GGA-PBEsol run on InNaO in P4/mmm finished: incompressibility = 52 GPa
MACE-MPA-0+D3(BJ) (machine-learned potential) run on BaAl2HfO6 in P4/mmm, tetragonal finished: G_Hill = 95.92 GPa, polycrystalline Young's modulus (Hill) = 245.6 GPa, elastic stiffness coefficient c11 = 285.6 GPa, elastic stiffness coefficient c12 = 174.3 GPa, elastic stiffness coefficient c13 = 109.1 GPa, elastic stiffness coefficient c33 = 323.0 GPa
GGA-PBEsol run on Co2PtNiSi4 in Pm, monoclinic, under biaxial strain of -1.5% in the (001) plane, other dimensions fixed finished: N(E) within ~0.2 eV of EF = 0.253 states/eV per atom, strain energy per atom = 8.935 meV atom⁻¹, mean in-plane stress (negative in compression) = -7.853 GPa
HSE06 run on LuAgSe2 in P2_12_12_1, orthorhombic finished: calculated smallest direct gap = 2.111 eV
GFN1-xTB (tight binding) run on InB6N7 in Fmm2, orthorhombic finished: calculated band gap = 2.1 eV
GW (G0W0 from PBEsol) run on Ga3AlP4 in Pmm2, orthorhombic finished: calculated band gap = 2.1 eV
PET-OMat-S+D3(BJ) (machine-learned potential) run on diantimony tritelluride in R-3m, rhombohedral, uniaxially strained by +4.5% along [11-20] finished: strain energy per atom = 5.388 meV atom⁻¹, tension-positive uniaxial stress = 1.193 GPa
r2SCAN+D4 run on BiSbSe3 in R3m, rhombohedral finished: electron effective mass = 0.15 m0
GGA-PBEsol run on Sc2GaAlO6 in P-6m2, hexagonal finished: orientationally averaged effective hole mass (harmonic average) = 1.129 m0
MS2 run on ZrTaSiGe in Pmm2, orthorhombic, at a pressure of 4 GPa finished: V/N = 17 Å^3/atom
GGA-PBEsol run on PdNi6In5 in Imm2, +2% biaxial strain in the (001) plane finished: calculated band gap = 0.0 eV
optB88-vdW run on indium oxide chloride, 2D slab, strained -1.2% along both in-plane axes finished: conduction band minimum below the vacuum level = 5.4 eV
PET-MAD-S 1.6 (machine-learned potential) run on Sn3Ge3N8 in R3, -0.8% biaxial strain in the (0001) plane finished: V/N = 13 Å^3/atom
GW (G0W0 from PBE) run on In2GaAlO6 in R3, rhombohedral finished: calculated smallest direct gap = 3.937 eV
r²SCAN run on CdPbSSe in R3m finished: calculated smallest direct gap = 1.302 eV
SevenNet-0 (machine-learned potential) run on Li2TaNbO6 in Amm2 finished: frequency of the lowest Γ-point optical mode (negative values denote imaginary frequencies) = 77.39 1/cm